At the HSE06@PBE level, a Pb2P2S7(001) slab (#5) (14.6 Å thick film) shows a CBM depth below vacuum of 3.82 eV.
At the RPBE level, an α-quartz GeO2(0001) slab (9.6 Å thick film) shows a CBM depth below vacuum of 4.80 eV.
At the HSE level, an ordered AlP0.2As0.6Sb0.2(11-20) slab (#160) (6.1 Å thick film) shows a CBM depth below vacuum of 4.81 eV.
At the rev-vdW-DF2 level, a NbCuO3(100) slab (#12) (10.2 Å thick film) shows a CBM depth below vacuum of 4.39 eV.
According to GGA-PBE, the (11-20) surface of LiBSe2 (P3m1) (5.3 Å film) has a CBM depth below vacuum of 3.98 eV.
At the r²SCAN level, a CaC2(001) slab (#139) (9.5 Å thick film) shows a CBM depth below vacuum of 4.19 eV.
At the GGA-PBEsol level, the (11-20) surface of CuInO2 (R3m) (6.9 Å film) shows a CBM depth below vacuum of 4.63 eV.
According to GGA-PBE, an AlGa2As3(11-20) slab (#156) (8.1 Å thick film) has a CBM depth below vacuum of 3.99 eV.